PBEsol run on ZrPd2Ag (P4/mmm), (110) surface, 4.8 Å film finished: E_surf = 1.40 J/m^2